Simulation summary

According to r2SCAN, an O atom (bonded to 1 In and 2 Ga at 1.86 to 2.12 Å) in a-InGaZnO₄ obtained at a quenching rate of 3 K ps⁻¹ (defect-free, melt-quenched sample 3) (remark: such values missed their lab check; a learned potential made the glass) has a nuclear quadrupole coupling constant C_Q of ¹⁷O of 4.91 MHz and a quadrupole asymmetry parameter η of 0.62.